Simulation summary

formula; system; method; remark; 91Zr isotropic hyperfine interaction at the main spin-bearing atom, charge state 0 [MHz]
hydrogen interstitial near the heterointerface of an amorphous ZrO₂ film on amorphous Al₂O₃; 2.8 Å into the amorphous ZrO2 from interface 1, bonded to 1 O at charge +1, bonded to 2 Zr at charge -1; HSE06 hybrid DFT; "one site in one model; the H stays a proton, with its electrons on the stack's own atoms; this method missed its lab check"; 57.3